| compound | functional | remark | result |
|---|---|---|---|
| BaHf₀.₂₅Ti₀.₇₅O₃/BaSnO₃ heterostructure (substrate: BaSnO₃(001)) | a dielectric-dependent hybrid + spin-orbit coupling | this method failed a lab check: barrier for electrons | conduction band lineup (BaSnO₃ measured from BaHf₀.₂₅Ti₀.₇₅O₃) -0.924 eV |
| Al₀.₆₂₅Ga₀.₃₇₅Sb/InAs₀.₆₈₇₅P₀.₃₁₂₅ heterostructure (substrate: GaSb(001)) | HSE06 + spin-orbit coupling | - | conduction band lineup (InAs₀.₆₈₇₅P₀.₃₁₂₅ measured from Al₀.₆₂₅Ga₀.₃₇₅Sb) -1.250 eV; valence band lineup (Al₀.₆₂₅Ga₀.₃₇₅Sb measured from InAs₀.₆₈₇₅P₀.₃₁₂₅) 0.420 eV; calculated band gap Eg of Al₀.₆₂₅Ga₀.₃₇₅Sb 1.302 eV; calculated band gap Eg of InAs₀.₆₈₇₅P₀.₃₁₂₅ 0.472 eV |
| Hg₀.₃₇₅Zn₀.₆₂₅S₀.₃₁₂₅Te₀.₆₈₇₅/In₀.₈₁₂₅Ga₀.₁₈₇₅P₀.₅Sb₀.₅ heterostructure (substrate: GaSb(110)) | HSE06 + spin-orbit coupling | - | valence band lineup (Hg₀.₃₇₅Zn₀.₆₂₅S₀.₃₁₂₅Te₀.₆₈₇₅ measured from In₀.₈₁₂₅Ga₀.₁₈₇₅P₀.₅Sb₀.₅) -0.318 eV; calculated band gap Eg of Hg₀.₃₇₅Zn₀.₆₂₅S₀.₃₁₂₅Te₀.₆₈₇₅ 0.825 eV; calculated band gap Eg of In₀.₈₁₂₅Ga₀.₁₈₇₅P₀.₅Sb₀.₅ 0.563 eV |
| orthorhombic SrSnO₃(010)/orthorhombic LaOS(201) junction | r²SCAN+rVV10 | - | interfacial work of separation 1.74 J/m^2; minimum distance across the interface d_min 1.97 angstrom; interface dipole Δ -0.74 eV |
| monoclinic B₄C(010)/matlockite-type BaHCl(001) interface | r²SCAN+rVV10 with HSE06 band edges | - | valence band lineup (B₄C measured from BaHCl) 0.54 eV; conduction band lineup (B₄C measured from BaHCl) -0.11 eV |
| C₄₉-TiSi₂–Si(001) interface | DFT (r2SCAN) | - | specific interfacial energy 1.61 J/m^2 |
| Cd on CdS(000-1) | r²SCAN with HSE06 band edges | this method failed a lab check: a barrier's change between two contacts on one III–V crystal; this method failed a lab check: a barrier's change between two nitrides or other such compounds on Si or Ge | φBn 0.43 eV; φBp 1.73 eV |
| tetragonal AlInP₂(001) [zincblende (100)]/tetragonal SrS₂(112) junction | r²SCAN+rVV10 | - | interfacial work of separation 0.92 J/m^2; minimum distance across the interface d_min 2.52 angstrom; interface dipole Δ 0.91 eV |